First-principles data

At the r²SCAN+rVV10 level, a 4-atom Nb cluster supported on H-covered Ru(0001) (one full layer of H, all in fcc hollows) (lowest-energy 3D or upright configuration) shows a shortest Nb-Nb distance within the cluster of 2.51 Å, a shortest distance to a surface H atom of 2.04 Å, a net Bader charge on the cluster of 2.56 e, a net Hirshfeld spin moment on the cluster of 0.6 μB and an adhesion energy against the free cluster frozen in this shape (positive if bound) of 11.43 eV.

According to r²SCAN+rVV10, niobium cluster (n = 3) on a graphene support (lowest-energy 3D or upright configuration) has a shortest Nb-Nb distance within the cluster of 2.33 Å, a shortest distance to a surface C atom of 2.47 Å, a net Bader charge on the cluster of 1.05 e, a net Hirshfeld spin moment on the cluster of 1.3 μB and an adhesion energy against the free cluster frozen in this shape (positive if bound) of 2.23 eV.

According to r²SCAN+rVV10, 5-atom Nb nucleus on a Cu(100) substrate (lowest-energy 3D or upright configuration) has a shortest Nb-Nb distance within the cluster of 2.47 Å, a shortest distance to a surface Cu atom of 2.60 Å, a net Bader charge on the cluster of 1.63 e, a net Hirshfeld spin moment on the cluster of 0.0 μB and an adhesion energy against the free cluster frozen in this shape (positive if bound) of 10.86 eV.

At the r²SCAN+rVV10 level, a 2-atom Nb cluster on β-Si3N4(10-10) with 4.5 NH2 and 4.5 NH per nm² (lowest flat-lying form) (remark: may include a change of the surface itself; the flat form isn't level) shows a shortest Nb-Nb distance within the cluster of 2.11 Å, a shortest distance to a surface N atom of 2.33 Å, a net Bader charge on the cluster of 0.21 e, a net Hirshfeld spin moment on the cluster of 1.7 μB and an adhesion energy against the free cluster frozen in this shape (positive if bound) of 2.31 eV.

At the r²SCAN+rVV10 level, a 3-atom Nb cluster on the bare NiAl(110) surface (lowest-energy 3D or upright configuration) shows a shortest Nb-Nb distance within the cluster of 2.21 Å, a shortest distance to a surface Ni atom of 2.48 Å, a net Bader charge on the cluster of 0.69 e, a net Hirshfeld spin moment on the cluster of 0.6 μB and an adhesion energy against the free cluster frozen in this shape (positive if bound) of 6.91 eV.

At the r²SCAN+rVV10 level, a 4-atom Nb cluster on bare CoSi2(111), ending in a Si-Co-Si trilayer (lowest heaped or upright form) shows a shortest Nb-Nb distance within the cluster of 2.59 Å, a shortest distance to a surface Si atom of 2.52 Å, a net Bader charge on the cluster of 2.45 e, a net Hirshfeld spin moment on the cluster of 0.0 μB and an adhesion energy against the free cluster frozen in this shape (positive if bound) of 15.60 eV.